First-principles data

With ωB97M-V//ωB97X-D3(BJ), we obtain for gaseous Te(NEtMe)2 (name: bis(ethylmethylamido)tellurium) a Te(5p) character of the hole left by vertical ionisation of 90 % and an RMS radius of the orbital vacated by vertical ionization of 1.7 Å.
With ωB97M-V//ωB97X-D3(BJ), we obtain for gaseous TeCl(NHtBu) (name: (tert-butylamido)chlorotellurium) a Te(5p) character of the hole left by vertical ionisation of 83 %, a Cl(3p) character of the hole left by vertical ionisation of 12 % and an RMS radius of the orbital vacated by vertical ionization of 1.8 Å.